Calculated properties

IrSi in Pnma, H migration by the interstitial mechanism by RPBE on rescaled r²SCAN geometries (remark: not checked against measurements) => Em along [010] (no ZPE) 0.39 eV, activation energy for migration parallel to [010] including r2SCAN zero-point energy 0.41 eV